{"compound": "C3Ga2N3Zr8", "space_group": "P-3m1, no. 164", "method": "r²SCAN", "calculated band gap E_g [eV]": 0.00}